Ga2Al4Se3S3, nanosheet by PET-OMAD-S (machine-learned potential) -> mixing energy relative to isostructural Ga2SeS and Al2SeS sheets -0.057 meV per atom
Al5GaSe3S3, sheet by DFT (r2SCAN) (remark: doubtful: it includes the strain energy of another functional's geometry) -> mixing energy relative to isostructural Ga2SeS and Al2SeS sheets 3.049 meV per atom
Ga4Al2Se3S3, nanosheet by DFT-PBE -> mixing energy relative to isostructural Ga2SeS and Al2SeS sheets 1.449 meV per atom